Calculated properties

Formula & System & Method & Mean Bi–O_carboxyl distance [Å] & Average bismuth–water bond length [Å] & Number of hydrogen bonds donated to outer-sphere water molecules & n$_{HB}$ accepted from outer-shell waters \\
\hline
aqueous [Bi(C4H5O6)(H2O)7]²⁺ & square antiprismatic, singlet, ligand bound by 1 carboxyl O, protonated at alcohol O ×2 and carboxyl O; ligand, in any protonation state: L-tartrate & B3LYP-D4/C-PCM with 12 explicit outer waters & 2.547 & 2.533 & 11 & 6 \\